First-principles data

| compound | space group | system | method | result |
|---|---|---|---|---|
| Ag$_{2}$RbCl$_{3}$ | Cmcm | - | derived from G0W0 from HSE06 | G₀W₀ quasiparticle gap opening relative to HSE06 1.30 eV |
| C$_{6}$F$_{8}$(001) surface | P2$_{1}$/c | - | r2SCAN+D4 | E$_{surf}$ 0.06 J/m^2 |
| NiAs-type FeSb | P63/mmc | (11-22) surface | DFT-r2SCAN | vacuum work function 4.54 eV |
| LiLa2MoO6 | P21/c | - | PBEsol+DMFT at 600 K | relative contribution of one type of magnetic ion to the states at the poorer band edge (DMFT) 0.00 % |